Simulation summary

Compound	Case	Theory	Remark	Result
amorphous indium zinc oxide with an atomic In:Zn ratio of 5:1	Zn atom (bonded to 5 O; 3.59 Å from the defect) at interstitial H (charge -1; as H on metal; nearest metals In at 1.9 Å, In at 2.0 Å, In at 2.9 Å, Zn at 3.1 Å and Zn at 3.4 Å)	LAK on r2SCAN geometries	such values missed their lab check; a learned potential made the glass; usually not the lowest form at this charge	quadrupole coupling C_Q of ⁶⁷Zn 11.9 MHz
amorphous gallium zinc oxide with an atomic Ga:Zn ratio of 1:2	Zn atom (bonded to 3 O and 1 H; to 4 O without the defect; 1.65 Å from the defect) at an O vacancy holding one H (charge -1; as H on metal; the missing O was bonded to 1 Ga and 3 Zn; nearest metals Ga at 1.7 Å, Zn at 1.9 Å, Zn at 2.1 Å, Zn at 2.3 Å and Ga at 3.5 Å)	HSE06 on r2SCAN geometries	such values missed their lab check; a learned potential made the glass; metals trap two of the electrons, and in HSE06 such forms are almost never as stable as charge +1	quadrupole coupling C_Q of ⁶⁷Zn 14.4 MHz
In-Ga-Zn oxide (amorphous, 5:1:3 metal atomic ratio)	Zn atom (bonded to 4 O; 3.77 Å from the defect) at interstitial H (charge -1; as H on metal; nearest metals In at 2.0 Å, In at 2.0 Å, Zn at 2.6 Å, Zn at 3.0 Å and Ga at 3.2 Å)	HSE06 on r2SCAN geometries	such values missed their lab check; a learned potential made the glass; usually not the lowest form at this charge	quadrupole coupling C_Q of ⁶⁷Zn -15.5 MHz
In-Ga-Zn oxide (amorphous, 2:1:3 metal atomic ratio)	Zn atom (bonded to 4 O at 1.89 to 2.05 Å), quenched, defect-free, sample ID 5	r²SCAN	such values missed their lab check; a learned potential made the glass	quadrupole coupling C_Q of ⁶⁷Zn 21.0 MHz; field-gradient asymmetry η 0.28